NaBe$_{2}$As$_{2}$ (sodium beryllium arsenide) [I4/mmm]; r2SCAN+rVV10, for its lowest face; surface energy γ: 0.43 J/m²; Φ: 2.47 eV
Ca$_{2}$As (calcium arsenide) [I4/mmm]; r2SCAN+rVV10; theoretical density: 3.19 g/cm3; ΔE vs. competing phases: 47 meV atom⁻¹; E$_{coh}$ per atom: 3.63 eV/atom; density of states at the Fermi energy: 0.20 per eV per atom